First-principles data

Within r2SCAN, quasi-harmonic to first order, VSiO3 (C2/c) is found to have an average linear CTE at 300 K (r2SCAN) of 5.5 ppm/K, an average linear thermal expansion coefficient from 300 to 1000 K calculated with r2SCAN of 6.9 ppm/K, a thermodynamic Gruneisen parameter γth at T = 300 K from the r2SCAN meta-GGA of 0.89 and a constant-volume thermal pressure coefficient at 300 K from the r2SCAN functional of 2.33 MPa/K.
Within r2SCAN+rVV10, quasi-harmonic to first order, tetragonal niobium selenide (Nb3Se2) (I4/mmm, #139) is found to have an average linear CTE at 300 K (r2SCAN) of 8.26 ppm/K, an average linear thermal expansion coefficient from 300 to 1000 K calculated with r2SCAN of 8.4 ppm/K, a thermodynamic Gruneisen parameter γth at T = 300 K from the r2SCAN meta-GGA of 0.63, a constant-volume thermal pressure coefficient at 300 K from the r2SCAN functional of 1.26 MPa/K, a r2SCAN lattice thermal expansion coefficient (1/a)(da/dT) at 300 K of 9.0 ppm/K and a r2SCAN lattice thermal expansion coefficient (1/b)(db/dT) at 300 K of 9.0 ppm/K.
triclinic KEuMo2O8 (potassium europium double molybdate) (P-1, #2) was studied in r2SCAN, quasi-harmonic to first order, where its average linear CTE at 300 K (r2SCAN) equals 17.4 ppm/K, its average linear thermal expansion coefficient from 300 to 1000 K calculated with r2SCAN equals 18.6 ppm/K, its thermodynamic Gruneisen parameter γth at T = 300 K from the r2SCAN meta-GGA equals 1.16 and its constant-volume thermal pressure coefficient at 300 K from the r2SCAN functional equals 2.53 MPa/K.
Within r2SCAN, quasi-harmonic to first order, tetragonal Fe-Ni compound Fe2Ni3 (I4/mmm, #139) is found to have an average linear CTE at 300 K (r2SCAN) of 12.15 ppm/K, an average linear thermal expansion coefficient from 300 to 1000 K calculated with r2SCAN of 13.0 ppm/K, a thermodynamic Gruneisen parameter γth at T = 300 K from the r2SCAN meta-GGA of 2.02 and a constant-volume thermal pressure coefficient at 300 K from the r2SCAN functional of 7.07 MPa/K.
Within r2SCAN, quasi-harmonic to first order, Sc3Ni4Ge2Si2 (Immm) is found to have an average linear CTE at 300 K (r2SCAN) of 10.4 ppm/K, an average linear thermal expansion coefficient from 300 to 1000 K calculated with r2SCAN of 11.2 ppm/K, a thermodynamic Gruneisen parameter γth at T = 300 K from the r2SCAN meta-GGA of 1.68 and a constant-volume thermal pressure coefficient at 300 K from the r2SCAN functional of 4.38 MPa/K.
Within r2SCAN, quasi-harmonic to first order, triclinic AlVO4 (aluminum orthovanadate) (P-1, #2) is found to have an average linear CTE at 300 K (r2SCAN) of 2.9 ppm/K, an average linear thermal expansion coefficient from 300 to 1000 K calculated with r2SCAN of 4.4 ppm/K, a thermodynamic Gruneisen parameter γth at T = 300 K from the r2SCAN meta-GGA of 0.44 and a constant-volume thermal pressure coefficient at 300 K from the r2SCAN functional of 1.04 MPa/K.
Within r2SCAN, quasi-harmonic to first order, trigonal Cu-Al compound Cu2Al3 (P-3m1, #164) is found to have an average linear CTE at 300 K (r2SCAN) of 14.1 ppm/K, an average linear thermal expansion coefficient from 300 to 1000 K calculated with r2SCAN of 15.2 ppm/K, a thermodynamic Gruneisen parameter γth at T = 300 K from the r2SCAN meta-GGA of 1.86 and a constant-volume thermal pressure coefficient at 300 K from the r2SCAN functional of 4.78 MPa/K.
tetragonal niobium nitride (Nb4N5) (I4/m, #87) was studied in r2SCAN, quasi-harmonic to first order, where its average linear CTE at 300 K (r2SCAN) equals 6.7 ppm/K, its average linear thermal expansion coefficient from 300 to 1000 K calculated with r2SCAN equals 8.0 ppm/K, its thermodynamic Gruneisen parameter γth at T = 300 K from the r2SCAN meta-GGA equals 2.02 and its constant-volume thermal pressure coefficient at 300 K from the r2SCAN functional equals 5.61 MPa/K.
orthorhombic calcium hafnate was studied in r2SCAN, quasi-harmonic to first order, where its average linear CTE at 300 K (r2SCAN) equals 7.9 ppm/K, its average linear thermal expansion coefficient from 300 to 1000 K calculated with r2SCAN equals 9.1 ppm/K, its thermodynamic Gruneisen parameter γth at T = 300 K from the r2SCAN meta-GGA equals 1.51, its constant-volume thermal pressure coefficient at 300 K from the r2SCAN functional equals 3.93 MPa/K, its r2SCAN lattice thermal expansion coefficient (1/a)(da/dT) at 300 K equals 2.3 ppm/K and its r2SCAN lattice thermal expansion coefficient (1/b)(db/dT) at 300 K equals 9.2 ppm/K. Measurements on CaHfO3 (Pnma) find a linear thermal expansion coefficient of 7 10⁻⁶/K (283 to 1573 K) and a linear thermal expansion coefficient of 7.28 10⁻⁶/K (298 to 1273 K).
cubic magnesium palladium silicide (Mg5Pd10Si16) (F-43m, #216) was studied in r2SCAN, quasi-harmonic to first order, where its average linear CTE at 300 K (r2SCAN) equals 10.02 ppm/K, its average linear thermal expansion coefficient from 300 to 1000 K calculated with r2SCAN equals 10.9 ppm/K, its thermodynamic Gruneisen parameter γth at T = 300 K from the r2SCAN meta-GGA equals 1.58 and its constant-volume thermal pressure coefficient at 300 K from the r2SCAN functional equals 3.65 MPa/K.
Within r2SCAN, quasi-harmonic to first order, tetragonal GeSiO4 (I-4, #82) is found to have an average linear CTE at 300 K (r2SCAN) of 5.1 ppm/K, an average linear thermal expansion coefficient from 300 to 1000 K calculated with r2SCAN of 7.0 ppm/K, a thermodynamic Gruneisen parameter γth at T = 300 K from the r2SCAN meta-GGA of 0.23, a constant-volume thermal pressure coefficient at 300 K from the r2SCAN functional of 0.40 MPa/K, a r2SCAN lattice thermal expansion coefficient (1/a)(da/dT) at 300 K of 10.5 ppm/K and a r2SCAN lattice thermal expansion coefficient (1/b)(db/dT) at 300 K of 10.5 ppm/K.
orthorhombic titanium gallium carbide (Ti4GaC2) (Cmcm, #63) was studied in r2SCAN, quasi-harmonic to first order, where its average linear CTE at 300 K (r2SCAN) equals 6.7 ppm/K, its average linear thermal expansion coefficient from 300 to 1000 K calculated with r2SCAN equals 7.91 ppm/K, its thermodynamic Gruneisen parameter γth at T = 300 K from the r2SCAN meta-GGA equals 1.37 and its constant-volume thermal pressure coefficient at 300 K from the r2SCAN functional equals 3.50 MPa/K.
Within r2SCAN, quasi-harmonic to first order, monoclinic Ag2SiSe3 (P2_1/c, #14) is found to have an average linear CTE at 300 K (r2SCAN) of 16.5 ppm/K, a thermodynamic Gruneisen parameter γth at T = 300 K from the r2SCAN meta-GGA of 1.09, a constant-volume thermal pressure coefficient at 300 K from the r2SCAN functional of 1.72 MPa/K, a r2SCAN lattice thermal expansion coefficient (1/a)(da/dT) at 300 K of 17.2 ppm/K, a r2SCAN lattice thermal expansion coefficient (1/b)(db/dT) at 300 K of 8.9 ppm/K and a c-axis CTE at 300 K (r2SCAN) of 22.8 ppm/K.
L12 yttrium trialuminide (Pm-3m, #221) was studied in r2SCAN, quasi-harmonic to first order, where its average linear CTE at 300 K (r2SCAN) equals 13.9 ppm/K, its average linear thermal expansion coefficient from 300 to 1000 K calculated with r2SCAN equals 14.9 ppm/K, its thermodynamic Gruneisen parameter γth at T = 300 K from the r2SCAN meta-GGA equals 1.681 and its constant-volume thermal pressure coefficient at 300 K from the r2SCAN functional equals 3.33 MPa/K.
Within r2SCAN, quasi-harmonic to first order, cubic Laves phase SrPd2 is found to have an average linear CTE at 300 K (r2SCAN) of 14.06 ppm/K, an average linear thermal expansion coefficient from 300 to 1000 K calculated with r2SCAN of 14.4 ppm/K, a thermodynamic Gruneisen parameter γth at T = 300 K from the r2SCAN meta-GGA of 1.88 and a constant-volume thermal pressure coefficient at 300 K from the r2SCAN functional of 3.77 MPa/K.
Within r2SCAN, quasi-harmonic to first order, NbBO4 (I41/amd) is found to have an average linear CTE at 300 K (r2SCAN) of 3.3 ppm/K, an average linear thermal expansion coefficient from 300 to 1000 K calculated with r2SCAN of 4.9 ppm/K, a thermodynamic Gruneisen parameter γth at T = 300 K from the r2SCAN meta-GGA of 0.94 and a constant-volume thermal pressure coefficient at 300 K from the r2SCAN functional of 2.63 MPa/K.
Within r2SCAN, quasi-harmonic to first order, hexagonal magnesium tantalum nitride (MgTa2N3) (P6_3/mcm, #193) is found to have an average linear CTE at 300 K (r2SCAN) of 5.6 ppm/K, an average linear thermal expansion coefficient from 300 to 1000 K calculated with r2SCAN of 7.01 ppm/K, a thermodynamic Gruneisen parameter γth at T = 300 K from the r2SCAN meta-GGA of 1.67 and a constant-volume thermal pressure coefficient at 300 K from the r2SCAN functional of 4.86 MPa/K.
Within r2SCAN, quasi-harmonic to first order, tetragonal cadmium zinc sulfide (Cd3ZnS4) (I-42m, #121) is found to have an average linear CTE at 300 K (r2SCAN) of 5.4 ppm/K, an average linear thermal expansion coefficient from 300 to 1000 K calculated with r2SCAN of 6.1 ppm/K, a thermodynamic Gruneisen parameter γth at T = 300 K from the r2SCAN meta-GGA of 0.64 and a constant-volume thermal pressure coefficient at 300 K from the r2SCAN functional of 1.03 MPa/K.
Within r2SCAN, quasi-harmonic to first order, cubic magnesium zinc selenide (Mg3ZnSe4) (P-43m, #215) is found to have an average linear CTE at 300 K (r2SCAN) of 6.5 ppm/K, an average linear thermal expansion coefficient from 300 to 1000 K calculated with r2SCAN of 7.3 ppm/K, a thermodynamic Gruneisen parameter γth at T = 300 K from the r2SCAN meta-GGA of 0.68 and a constant-volume thermal pressure coefficient at 300 K from the r2SCAN functional of 1.02 MPa/K.
Within r2SCAN, quasi-harmonic to first order, rhombohedral calcium molybdenum oxide (Ca3MoO6) (R-3, #148) is found to have an average linear CTE at 300 K (r2SCAN) of 8.35 ppm/K, an average linear thermal expansion coefficient from 300 to 1000 K calculated with r2SCAN of 9.8 ppm/K, a thermodynamic Gruneisen parameter γth at T = 300 K from the r2SCAN meta-GGA of 1.22 and a constant-volume thermal pressure coefficient at 300 K from the r2SCAN functional of 2.85 MPa/K.
cubic yttrium lead carbide (Y3PbC) (Pm-3m, #221) was studied in r2SCAN, quasi-harmonic to first order, where its average linear CTE at 300 K (r2SCAN) equals 9.22 ppm/K, its average linear thermal expansion coefficient from 300 to 1000 K calculated with r2SCAN equals 10.0 ppm/K, its thermodynamic Gruneisen parameter γth at T = 300 K from the r2SCAN meta-GGA equals 1.39 and its constant-volume thermal pressure coefficient at 300 K from the r2SCAN functional equals 2.26 MPa/K.
Within r2SCAN, quasi-harmonic to first order, orthorhombic calcium hafnium oxide (Ca2HfO4) (Pbam, #55) is found to have an average linear CTE at 300 K (r2SCAN) of 10.0 ppm/K, an average linear thermal expansion coefficient from 300 to 1000 K calculated with r2SCAN of 11.4 ppm/K, a thermodynamic Gruneisen parameter γth at T = 300 K from the r2SCAN meta-GGA of 1.56 and a constant-volume thermal pressure coefficient at 300 K from the r2SCAN functional of 3.93 MPa/K.
Within r2SCAN, quasi-harmonic to first order, orthorhombic calcium indium oxide (Ca3In2O6) (Pmc2_1, #26) is found to have an average linear CTE at 300 K (r2SCAN) of 10.06 ppm/K, an average linear thermal expansion coefficient from 300 to 1000 K calculated with r2SCAN of 11.4 ppm/K, a thermodynamic Gruneisen parameter γth at T = 300 K from the r2SCAN meta-GGA of 1.41 and a constant-volume thermal pressure coefficient at 300 K from the r2SCAN functional of 3.61 MPa/K.
Within r2SCAN+rVV10, quasi-harmonic to first order, trigonal Ba-Mg-Bi compound BaMg2Bi2 (P-3m1, #164) is found to have an average linear CTE at 300 K (r2SCAN) of 13.5 ppm/K, an average linear thermal expansion coefficient from 300 to 1000 K calculated with r2SCAN of 13.9 ppm/K, a thermodynamic Gruneisen parameter γth at T = 300 K from the r2SCAN meta-GGA of 1.25 and a constant-volume thermal pressure coefficient at 300 K from the r2SCAN functional of 1.47 MPa/K.